First-principles data

| compound | space group | experiment | method | density [g/cm³] | mean distance to the nearest neighbour [Å] | shortest distance from Cl to another atom [Å] |
|---|---|---|---|---|---|---|
| chlorine | I-43m, No. 217 | Cl2 (solid, Cmce): density = 2030 kg/m³ (solid at low temperature) | HSE06+D3 | 1.079 | 1.964 | 1.964 |